Task: estimate the r²SCAN+rVV10 result for MgAl2Te4 [P-42m, tetragonal].
Answer: field gradient Vzz (Mg) -0.35 ×10²¹ V/m², field gradient's asymmetry (Mg) 0.00, quadrupole coupling size (Mg) 1.70 MHz, highest NQR line (Mg) 0.511 MHz, field gradient Vzz (Al) -0.25 ×10²¹ V/m² and field gradient's asymmetry (Al) 0.37

Q: What does r2SCAN give for Ca3In3Ga8 [Immm, orthorhombic]?
A: The mean Bader charge (Ca) is 1.37 e, the mean Bader charge (In) is -0.21 e and the mean Bader charge (Ga) is -0.44 e.